Computed values

WSi2(112) surface reaction W(CH3)6* → W(CH2)(CH3)5* + H* (tetragonal structure, Si-terminated slab, 7.2 at./nm² of preadsorbed H), 1.24 nm² of surface per periodic cell by r²SCAN+rVV10//rev-vdW-DF2 (remark: the same calculation in rev-vdW-DF2 missed its lab check on clean surfaces' barriers; only an estimate, as no saddle converged) → forward activation barrier from the adsorbed reactant 0.74 eV
reaction Al(CH3CH(CH2)CH3)I2* → AlI2* + CH3CH(CH2)CH3* on Al/Cu-terminated η2-CuAl(001) (axes b < c < a) by optB88-vdW//rev-vdW-DF2 (remark: the same calculation in rev-vdW-DF2 missed its lab check) → forward activation barrier from the adsorbed reactant 0.60 eV, Ea,app (from the gas-phase reactant) -2.01 eV
surface reaction SiI3N(CH3)2* → SiI2N(CH3)2* + I* over ZrSi2(021), Si-terminated, axes c < a < b by RPBE//rev-vdW-DF2 (remark: the reactant is unbound in this method, so this means little) → forward activation barrier from the adsorbed reactant 0.04 eV
reaction Ir(EtCp)(chd)* → Ir(chd)* + (EtCp)* on Ir(211) precovered with 7.7 O per nm², 1.82 nm² cell, chd: 1,3-cyclohexadiene by RPBE//rev-vdW-DF2 (remark: an adsorbate's ring lies on the surface, and has nearly left its metal; the barrier may be too high, as the path starts above the reactants' lowest state; the reactant is unbound in this method, so this means little) → forward activation barrier from the adsorbed reactant 0.18 eV
*SiH(CH3)3 → *Si(CH3)3 + *H on Mo(110) predosed with iodine to 5.3 atoms nm⁻², 1.12 nm² of surface per periodic cell by optB88-vdW//rev-vdW-DF2 (remark: the same calculation in rev-vdW-DF2 missed its lab check on clean surfaces' barriers) → forward activation barrier from the adsorbed reactant 0.76 eV
the reaction CHCHCHCHCH* → CHCHCH* + C2H2* on Co/Si-terminated CoSi2(110) by r²SCAN+rVV10//rev-vdW-DF2 (remark: the same calculation in rev-vdW-DF2 missed its lab check) → forward activation barrier from the adsorbed reactant 0.75 eV
reaction Rh(cod)(Cp)* → Rh(cod)* + (Cp)* on Rh(111) precovered with 1.3 (Cp) per nm², 1.57 nm² cell, cod: 1,5-cyclooctadiene by rev-vdW-DF2 (remark: this method missed its lab check on clean surfaces' barriers; the path may rise further; only an estimate, as no saddle converged) → forward activation barrier from the adsorbed reactant 0.57 eV
CH3CC* → CH2CC* + H* on Al/Ru-terminated RuAl(110) by rev-vdW-DF2 (remark: this method missed its lab check) → forward activation barrier from the adsorbed reactant 0.76 eV
reaction Ru(CH2CHCHCH2)(PhEt)* → Ru(CH2CHCHCH)(PhEt)* + H* on Ru(10-15) precovered with 5.9 CO per nm², 1.69 nm² cell, PhEt: ethylbenzene by rev-vdW-DF2 (remark: this method missed its lab check on clean surfaces' barriers; an adsorbed state may be short-lived) → forward activation barrier from the adsorbed reactant 0.60 eV
C2H2* dissociation to CHC* and H* on Mo/Si-terminated t-MoSi2(110) by optB88-vdW//rev-vdW-DF2 (remark: the same calculation in rev-vdW-DF2 missed its lab check) → forward activation barrier from the adsorbed reactant 1.91 eV, Ea,app (from the gas-phase reactant) -1.12 eV
the reaction Ni(tmeda)Cl2* → NiCl2* + tmeda* on Ni/Si-terminated NiSi(111) precovered with 3.9 I per nm², 1.54 nm² cell, tmeda: tetramethylethylenediamine by rev-vdW-DF2 (remark: this method missed its lab check on clean surfaces' barriers; the path may rise further; only an estimate, as no saddle converged) → forward activation barrier from the adsorbed reactant 0.31 eV
adsorbed AlI3 → adsorbed AlI2 + adsorbed I on Al/Ni-terminated NiAl(110) bearing 2.4 acac ligands per nm², 1.64 nm² cell, acac: acetylacetonate by optB88-vdW//rev-vdW-DF2 (remark: the same calculation in rev-vdW-DF2 missed its lab check on clean surfaces' barriers; it may split as it lands; the saddle has no imaginary mode on a rigid slab; DFT didn't follow the whole path) → forward activation barrier from the adsorbed reactant 0.06 eV
Hf(NH)F* → Hf(NH)* + F* on Hf/N-terminated HfN(100) by optB88-vdW//rev-vdW-DF2 (remark: the same calculation in rev-vdW-DF2 missed its lab check) → forward activation barrier from the adsorbed reactant 1.42 eV
reaction Ti(CH3)Cl3* → Ti(CH3)Cl2* + Cl* on Al-terminated Al3Ti(110) precovered with 7.1 CH3 per nm², 1.4 nm² of surface per periodic cell by rev-vdW-DF2 (remark: this method missed its lab check on clean surfaces' barriers; an adsorbed state may be short-lived; the layer has a lower arrangement that the search missed; the surface itself rearranges; the layer rearranges into a higher form than its reference, and a lower one may exist; the search may have missed a lower arrangement of the layer; the layer is metastable; a lower path may have been missed; only an estimate, as no saddle converged) → forward activation barrier from the adsorbed reactant 1.59 eV
the reaction CH3CH* → CH3* + CH* on Sc/Si-terminated ScSi(010) (axes c < a < b) by RPBE//rev-vdW-DF2 → forward activation barrier from the adsorbed reactant 0.98 eV
surface reaction CH2(ads) → CH(ads) + H(ads) on Al/Ir-terminated IrAl(110) initially covered with Al(CH3) at 5.9 per nm², 1.02 nm² of surface per periodic cell by r²SCAN+rVV10//rev-vdW-DF2 (remark: the same calculation in rev-vdW-DF2 missed its lab check on clean surfaces' barriers; the layer rearranges into a higher form than its reference, and a lower one may exist) → forward activation barrier from the adsorbed reactant 0.68 eV, ΔΔE_TS (covered − clean, each vs. gas phase) 0.88 eV